{"formula": "a-InGaZnO4 at a low density of 5.53 g/cm³", "case": "Ga atom (bonded to 4 O at 1.83 to 1.90 Å) (the higher in coupling of 2 such), melt-quench model no. 5, without defects", "xc": "LAK on r2SCAN geometries", "remark": "such values missed their lab check; a learned potential made the glass; the sign means little, as η is near 1", "quadrupole coupling C_Q of ⁷¹Ga [MHz]": -10.2}